Calculated properties

[r2SCAN meta-GGA] BaPd (#63): vibrational free energy (50 K) = 11 meV/atom, vibrational free energy (100 K) = 1 meV/atom, vibrational free energy (200 K) = -36 meV/atom, vibrational free energy (298 K) = -84 meV/atom, vibrational free energy (600 K) = -279 meV/atom, vibrational free energy (1000 K) = -597 meV/atom
[r²SCAN+U] Sr4MnTiO8 (#65): vibrational free energy (50 K) = 58 meV/atom, vibrational free energy (100 K) = 57 meV/atom, vibrational free energy (200 K) = 47 meV/atom, vibrational free energy (298 K) = 28 meV/atom, vibrational free energy (600 K) = -65 meV/atom, vibrational free energy (1000 K) = -245 meV/atom